Q: What does LAK on r2SCAN geometries give for heavily Be-doped 4H-SiC (P6_3mc) with 2.78% substitution on the Si sublattice (1.3×10²¹ cm⁻³) (periodic neutral impurity centers of 3m symmetry, hexagonal site with a first shell of 4 C, pristine r2SCAN lattice vectors, non-SOC calculation) (remark: not checked against measurements; another form is close in energy, and other methods may prefer it)?
A: The CBM weight on Be is 0.2 % and the CBM spin splitting (minority − majority) is 0.003 eV.